Computed values

- Al(CH₃)₂F* → Al(CH₃)F* + CH₃* on the Al-terminated γ-TiAl (110) surface: rev-vdW-DF2 (remark: this method puts whole depositions too far uphill) reaction energy (each species adsorbed separately) 0.03 eV
- the reaction Mo(PhEt)* + O* → Mo(cyclo[C(CHCH3)CHCHCHCHCH])* + OH* on Mo(110), PhEt: ethylbenzene: rev-vdW-DF2 (remark: this method puts whole depositions too far uphill) reaction energy (each species adsorbed separately) 0.59 eV
- the reaction Ru(C6H6)(tmm)* + O* → Ru(cyclo[CCHCHCHCHCH])(tmm)* + OH* on Ru(0001), tmm: trimethylenemethane: optB88-vdW//rev-vdW-DF2 (remark: this method puts whole depositions too far uphill) reaction energy (each species adsorbed separately) -2.17 eV
- amorphous HfO₂ surface bearing 6.7 OH groups per nm², reaction OH* + HexSH → C6H13S* + H2O (HexSH = hexanethiol), slab cell with a surface area of 1.19 nm²: rev-vdW-DF2//r²SCAN+rVV10 (remark: not checked against measurements; one patch of a glass that a learned potential made) reaction energy (from the separated reactants to the adsorbed products) -0.96 eV, reaction energy (from the separated reactants to the separated products) -0.24 eV, desorption energy of the gaseous product 0.72 eV